cubic Cu-Mn-Sn compound Cu2MnSn (Fm-3m, no. 225); r2SCAN+rVV10; largest atomic moment 3.96 μB; magnetisation 0.82 T; size of the spin polarisation at Fermi level 21 %; lead of parallel spins over the best other order 103 meV per magnetic atom; vs experiment: ordered moment = 4.1 μB (Heusler, for Mn), saturation moment per atom = 1.02 μB
monoclinic Sr4Sn3VO12 (strontium tin vanadium oxide) (P2_1/c, no. 14); r2SCAN+U; largest atomic moment 0.77 μB; magnetisation 0.00 T; lead of parallel spins over the best other order -31 meV per magnetic atom
monoclinic Na2MnTcO4 (sodium manganese technetium oxide) (P2/m, no. 10); r2SCAN+U (remark: the magnetic order is undecided); largest atomic moment 4.16 μB; magnetisation 0.00 T; lead of parallel spins over the best other order -74 meV per magnetic atom
trigonal CoRuF6 (cobalt ruthenium fluoride) (P312, no. 149); PBE; largest atomic moment 2.63 μB; magnetisation 0.42 T; lead of parallel spins over the best other order -0.1 meV per magnetic atom